According to PBEsol, Co₄Ni₄N in I4/mmm has a density of states within about 0.2 eV of the Fermi energy of 1.394 states/eV per atom, a spin polarisation in the vicinity of the Fermi level of -60.23 % and a maximum spin magnetic moment on a single atom of 1.232 Bohr magnetons.